Calculated properties

According to LC-ωPBE + transition-state theory with a kT/h prefactor, a Si dangling bond (backed by three Si, a model of the Pb1 centre) near the interface of Si(001)/SiO2 interface, model 3 (1.0 Å into the Si from interface 1, total charge 0, reaction: Si• + H2 → Si-H + H) (remark: one path at one site in one model; the same calculation in HSE06 missed its lab check) has a lg(k_f/s⁻¹), ZPE-corrected, at 125 °C of -0.5, a lg(k_f/s⁻¹), ZPE-corrected, at 400 °C of 5.2, a log10(k_reverse [s⁻¹]) at 125 °C, incl. ZPE of 10.4 and a log10(k_reverse [s⁻¹]) at 400 °C, incl. ZPE of 11.7.